monoclinic HfO2 (P21/c), interstitial Co, net spin 1 μB at charge +2 and 2 μB at charge +1 / HISS (remark: a lower electronic state was found; the host also self-traps holes; such values missed their lab check) / PL FWHM (0 K, hole capture, initial charge +1) 0.63 eV